formula	case	functional	remark	smallest-magnitude principal value of the ⁴⁵Sc hyperfine tensor [MHz]	⁴⁵Sc A-tensor principal component of intermediate magnitude [MHz]	largest-magnitude principal value of the ⁴⁵Sc hyperfine tensor [MHz]	core contribution to the ⁴⁵Sc Fermi contact term [MHz]
AlN (aluminum nitride)	Sc_Al–H_i complex, charge 0, spin 1/2, about Cs symmetry, nucleus: Sc with 1 H at 2.03 Å and 4 N at 2.05 to 2.11 Å, part of the defect, 2.03 Å from the atom with the most spin	DFT-HSE06	transition-metal guests' couplings missed their lab check; this charge is never the stable one	7.42	-29.0	-29.4	-4.35